DFT results

Zr2Ag3 (110) surface (I4/mmm, #139), film 4.7 angstroms in thickness by DFT (r2SCAN) -> mean distance to the nearest neighbour 2.840 Å, distance between the film's outermost nuclei 2.453 Å, shortest distance between two atoms 2.822 Å
Ni2Al9 (P21/c, #14), Zn-for-Al substitution (site 5 of 5), substituted fraction x = 1/36 by r²SCAN+SOC -> density of states within about 0.4 eV of the Fermi level 0.304 states/eV per atom
Co3Si (Pm-3m), neutral Co vacancy, 32-atom cell by DFT (r2SCAN) -> mean outward shift of the defect site's first shell of neighbours -0.048 Å, largest shift of a host atom 0.091 Å
TaW3S2Se6 (P-6m2, #187) by optPBE-vdW -> density of states within about 0.4 eV of the Fermi level 0.183 states/eV per atom